Calculated properties

1. CaCd3O2S2 (Pmm2): HSE06 (remark: doubtful: the cell and its end members may not have kept one structure) energy of mixing from Ca2OS and Cd2OS in the Pmmn structure -39.88 meV/atom
2. CaCdOS (Pmm2): r2SCAN (remark: doubtful: the cell and its end members may not have kept one structure) energy of mixing from Ca2OS and Cd2OS in the Pmmn structure -12.42 meV/atom